First-principles data

MoSi2-type HfPd<sub>2</sub> was studied in r2SCAN, where its B<sub>0</sub> equals 172 GPa.
Within r2SCAN, La2MgZr (P4/mmm) is found to have an electric field gradient V<sub>zz</sub> at La of -12.7 ×10²¹ V/m², a quadrupole asymmetry parameter for lanthanum of 0.00, a magnitude of C<sub>Q</sub>(La) of 63.5 MHz, a highest-frequency La NQR line of 13.6 MHz, an electric field gradient V<sub>zz</sub> at Mg of -0.18 ×10²¹ V/m² and a quadrupole asymmetry parameter for magnesium of 0.00.
Within r²SCAN+U, MgFeO<sub>3</sub> (R-3, rhombohedral) is found to have a VB1–VB2 splitting in the spin channel of the VBM of 0.00 eV.
AlNbVO<sub>6</sub> (P4<sub>2</sub>nm, tetragonal) was studied in r²SCAN+U, where its Weiss constant θ equals -5.8 K.